HSE06 hybrid DFT run on wurtzite AlN, zinc-on-aluminum substitution adjacent to a zinc-on-aluminum substitution, charge +1, spin 3/2, about Cs symmetry, nucleus: N with 3 Al at 1.89 to 1.91 Å and 1 Zn at 2.17 Å, with the most spin, mean of 2 alike finished: isotropic hyperfine parameter A_iso of ¹⁴N = 5.26 MHz, nitrogen-14 anisotropic hyperfine parameter (A∥ − a)/2 = 9.35 MHz, ¹⁴N nuclear quadrupole coupling constant = 5.21 MHz, nuclear quadrupole coupling asymmetry η = 0.02, local spin population from Voronoi analysis = 0.586 electrons, integrated s spin density inside the atomic PAW sphere = 0.013 electrons